Simulation summary

GdCdSn2 (P4/mmm)
functional: r²SCAN
sizes of spin moments (with spin-orbit coupling, Gd): 7.18 μB

CeNiPuO6 (P-31c)
functional: r2SCAN+U
sizes of spin moments (with spin-orbit coupling, Ni): 1.67 μB
sizes of spin moments (with spin-orbit coupling, Pu): 1.99 μB

CuCr4SnSe8 (F-43m)
functional: r²SCAN
sizes of spin moments (with spin-orbit coupling, Cr): 2.98 μB
net spin moment (with spin-orbit coupling): 12.03 μB per formula unit

Sc6NiBi2 (P-62m)
functional: r²SCAN
sizes of spin moments (with spin-orbit coupling, Ni): 0.30 μB
net spin moment (with spin-orbit coupling): 4.32 μB per formula unit

Cs5USe5 (C2/m)
functional: r2SCAN+rVV10
sizes of spin moments (with spin-orbit coupling, U): 1.26 μB

Li6AmO6 (R-3m)
functional: r²SCAN
sizes of spin moments (with spin-orbit coupling, Am): 2.97 μB

TlAg2CeBr6 (R3)
functional: r2SCAN+U
sizes of spin moments (with spin-orbit coupling, Ce): 1.00 μB
net spin moment (with spin-orbit coupling): 0.99 μB per formula unit

Ta2FeSi2 (C2/m)
functional: r²SCAN
sizes of spin moments (with spin-orbit coupling, Fe): 0.76 μB

AgSn(SO4)2 (R-3)
functional: r²SCAN
sizes of spin moments (with spin-orbit coupling, Sn): 0.22 μB

La12Fe6Bi (Im-3)
functional: r²SCAN
sizes of spin moments (with spin-orbit coupling, Fe): 2.32 μB
net spin moment (with spin-orbit coupling): 2.40 μB per formula unit

Gd2TeS2 (P-3m1)
functional: r2SCAN+rVV10
sizes of spin moments (with spin-orbit coupling, Gd): 6.94 μB

Gd2LuSbO7 (Imma)
functional: r²SCAN
sizes of spin moments (with spin-orbit coupling, Gd): 6.83 μB

Cs2AmO4 (I4/mmm)
functional: r²SCAN
sizes of spin moments (with spin-orbit coupling, Am): 2.70 μB

Sc2CoAu (P4/mmm)
functional: r²SCAN
sizes of spin moments (with spin-orbit coupling, Co): 1.68 μB
net spin moment (with spin-orbit coupling): 1.19 μB per formula unit

WMo2Cr (P4/mmm)
functional: r²SCAN
sizes of spin moments (with spin-orbit coupling, W): 0.15 μB
sizes of spin moments (with spin-orbit coupling, Mo): 0.31 μB
sizes of spin moments (with spin-orbit coupling, Cr): 0.79 μB
net spin moment (with spin-orbit coupling): 0.22 μB per formula unit

Mn2Pd9Bi (P4/mmm)
functional: r²SCAN
sizes of spin moments (with spin-orbit coupling, Mn): 4.19 μB
net spin moment (with spin-orbit coupling): 9.87 μB per formula unit

NaCaPuBr6 (P-31c)
functional: r2SCAN+rVV10
sizes of spin moments (with spin-orbit coupling, Pu): 4.64 μB
net spin moment (with spin-orbit coupling): 4.86 μB per formula unit

Am2CmN3 (P-3m1)
functional: r²SCAN
sizes of spin moments (with spin-orbit coupling, Am): 5.39 μB
sizes of spin moments (with spin-orbit coupling, Cm): 6.30 μB
sizes of spin moments (with spin-orbit coupling, N): 0.28 μB
net spin moment (with spin-orbit coupling): 18.49 μB per formula unit

Y2FeSn6 (Cmmm)
functional: r²SCAN
sizes of spin moments (with spin-orbit coupling, Fe): 2.49 μB

CdNp2F11 (Ibam)
functional: r2SCAN+U
sizes of spin moments (with spin-orbit coupling, Np): 2.04 μB
net spin moment (with spin-orbit coupling): 4.70 μB per formula unit

Pa2AgAl3 (P63/mmc)
functional: r²SCAN
sizes of spin moments (with spin-orbit coupling, Pa): 0.35 μB

Na2Ag2NpSe4 (C2/m)
functional: r²SCAN
sizes of spin moments (with spin-orbit coupling, Np): 2.93 μB

Rb2NaNpO4 (P2/m)
functional: r²SCAN
sizes of spin moments (with spin-orbit coupling, Np): 1.62 μB
net spin moment (with spin-orbit coupling): 1.90 μB per formula unit

Rb2PuBr6 (Fm-3m)
functional: r2SCAN+U
sizes of spin moments (with spin-orbit coupling, Pu): 3.82 μB

Rb2PbNiBr6 (Fm-3m)
functional: r2SCAN+U+rVV10
sizes of spin moments (with spin-orbit coupling, Ni): 1.59 μB

Co2NiPtAl4 (R-3m)
functional: r²SCAN
sizes of spin moments (with spin-orbit coupling, Co): 1.20 μB
sizes of spin moments (with spin-orbit coupling, Ni): 0.37 μB
net spin moment (with spin-orbit coupling): 2.52 μB per formula unit

CuPu3S6 (Cmc21)
functional: r²SCAN
sizes of spin moments (with spin-orbit coupling, Cu): 0.13 μB
sizes of spin moments (with spin-orbit coupling, Pu): 4.11 μB
net spin moment (with spin-orbit coupling): 12.55 μB per formula unit

NaTl2CuF8 (P-1)
functional: r2SCAN+U
sizes of spin moments (with spin-orbit coupling, Cu): 0.75 μB

In2NpCl6 (P42/mnm)
functional: r2SCAN+U
sizes of spin moments (with spin-orbit coupling, Np): 2.75 μB

ScNiRhSn (F-43m)
functional: r²SCAN
sizes of spin moments (with spin-orbit coupling, Ni): 0.31 μB

Hf3Co2Zn3 (P-62m)
functional: r²SCAN
sizes of spin moments (with spin-orbit coupling, Co): 0.75 μB

Mn2PdAu9 (P4/mmm)
functional: r²SCAN
sizes of spin moments (with spin-orbit coupling, Mn): 4.36 μB